DFT results

decomposition of adsorbed BOC(CF3)(CHC(CF3)(O)) to adsorbed hexafluoroacetylacetonate and an adsorbed boron atom on Ru(0001), hfac: hexafluoroacetylacetonate by rev-vdW-DF2 (remark: not checked against measurements) → reaction energy (each species adsorbed separately) 0.47 eV
amorphous HfO2 surface with an OH density of 6.7 nm⁻², reaction O-H* + Hf(MeCp)2Me(OMe) → O-Hf(MeCp)2(OMe)* + CH4 (Hf(MeCp)2Me(OMe) = methoxo(methyl)bis(methylcyclopentadienyl)hafnium) at a full inhibitor layer of acetylacetone (enol) (bound by Hacac + OH* → C5H7O2* + H2O; 3.3 per nm²), in-plane cell area 1.19 nm² by ωB97M-V//r2SCAN+rVV10 (remark: not checked against measurements; a surface atom is drawn up, over an unknown barrier; one patch of a glass that a learned potential made; the separated products may be too high) → reaction energy (from the separated reactants to the separated products) 0.24 eV
conversion of adsorbed CCCCHO and adsorbed oxygen into adsorbed CCCCO and adsorbed OH on Mo(110) by RPBE//rev-vdW-DF2 (remark: not checked against measurements) → reaction energy (each species adsorbed separately) 1.38 eV
clean TiN(100) surface, reaction SiMe3(NEt2) → C7H18NSi* + H* (by C-H scission, with the H going to the surface's N; SiMe3(NEt2) = (diethylamino)trimethylsilane), in-plane cell area 1.16 nm² by rev-vdW-DF2//r2SCAN+rVV10 (remark: not checked against measurements) → reaction energy (from the separated reactants to the adsorbed products) 0.22 eV
the reaction CH3CH(CH3)CH3* → CH3C(CH3)CH3* + H* on Si-terminated tetragonal WSi2(112) by r2SCAN+rVV10//rev-vdW-DF2 (remark: not checked against measurements) → reaction energy (each species adsorbed separately) -1.01 eV
silicon (100)-(2×1) surface passivated with one OH and one H per dimer, OH groups in a line on one side of the dimer row, reaction O-H* + O-Hf(NEtMe)3* → (O)2Hf(NEtMe)2* + HNEtMe (later ligand exchange; following O-H* + Hf(NEtMe)4 → O-Hf(NEtMe)3* + HNEtMe; the grafted Hf is bonded to one O of the surface), in-plane supercell area 1.18 nm² by RPBE//r2SCAN+rVV10 (remark: not checked against measurements) → reaction energy (to the separated products, at the best site found) -0.95 eV
loss of one H atom from adsorbed CH4 to the surface, forming CH3* and H*, on Si-terminated NbSi2(10-12) by r2SCAN+rVV10//rev-vdW-DF2 (remark: not checked against measurements) → reaction energy (each species adsorbed separately) -0.58 eV
amorphous SiO2 surface with an OH density of 4.1 nm⁻², reaction C2F3O2* + H* → CF3COOH at a full inhibitor layer of CF3COOH (bound by CF3COOH + OH* → C2O2F3* + H2O; 3.4 per nm²), in-plane cell area 1.45 nm² by HSE06-D3(BJ)//r2SCAN+rVV10 (remark: r2SCAN+rVV10 missed its lab check on layers' densities and losses; one patch of a glass that a learned potential made; the slab has a lower form) → reaction energy (to the separated products) 1.39 eV
amorphous Si3N4, surface groups: 4.3 NH2/nm² + 4.3 NH/nm², reaction N-H* + PH2(tBu) → N-PH(tBu)* + H2 (PH2(tBu) = (tert-butyl)phosphine), in-plane cell area 1.16 nm² by ωB97M-V//r2SCAN+rVV10 (remark: not checked against measurements; its edge-sharing tetrahedra may be unusually reactive; one patch of a glass that a learned potential made; the slab has a lower form) → reaction energy (from the separated reactants to the adsorbed products) -0.19 eV, reaction energy (from the separated reactants to the separated products) -0.09 eV, desorption energy of the gaseous product 0.10 eV
the reaction CH3CH2CH2* → CH3CH2CH* + H* on Rh(211) by r2SCAN+rVV10//rev-vdW-DF2 (remark: not checked against measurements; the slab's lower magnetic state isn't used) → reaction energy (each species adsorbed separately) -0.22 eV
reaction SiBr* → Br* + Si* on Si-terminated hexagonal MoSi2(10-11) by r2SCAN+rVV10//rev-vdW-DF2 (remark: not checked against measurements; the surface itself rearranges) → reaction energy (each species adsorbed separately) -0.39 eV
HCO* dissociation to CO* and H* on C54-phase TiSi2(131) with mixed Si/Ti termination (indexed with a < b < c) by optB88-vdW//rev-vdW-DF2 (remark: not checked against measurements) → reaction energy (each species adsorbed separately) 0.27 eV
α-Al2O3(0001), hydroxylated, 15.3 bridging OH groups/nm², reaction O-H* + O-SiH2(NHtBu)* → (O)2SiH2* + tBuNH2 (later ligand exchange; following O-H* + SiH2(NHtBu)2 → O-SiH2(NHtBu)* + tBuNH2; the grafted Si is bonded to one O of the surface), in-plane supercell area 1.37 nm² by ωB97M-V//r2SCAN+rVV10 (remark: not checked against measurements; the by-product is still bonded) → reaction energy (to the adsorbed products, before desorption) 0.62 eV
bare W(110) slab, reaction BuCHCH2 → C6H11* + H* (by C-H scission; BuCHCH2 = 1-hexene), in-plane cell area 1.13 nm² by RPBE//r2SCAN+rVV10 (remark: not checked against measurements) → reaction energy (from the separated reactants to the adsorbed products) -0.77 eV
reaction H2* + Cl* → HCl* + H* on Si-terminated ZrSi2(021) (axes c < a < b) by RPBE//rev-vdW-DF2 (remark: not checked against measurements) → reaction energy (each species adsorbed separately) 0.92 eV
reaction cyclo[C(CH2CH3)CH2CH2CHCH]* → EtCpH* + H* on Al/Ir-terminated IrAl(110), EtCpH: 1-ethylcyclopentadiene by rev-vdW-DF2 (remark: not checked against measurements) → reaction energy (each species adsorbed separately) -0.65 eV
cyclo[CCH2CH2CCHCH2CH2CH]_ad + O_ad → cyclo[CCCH2CH2CCHCH2CH2]_ad + OH_ad on the (211) surface of Ir by rev-vdW-DF2 (remark: not checked against measurements) → reaction energy (each species adsorbed separately) -0.59 eV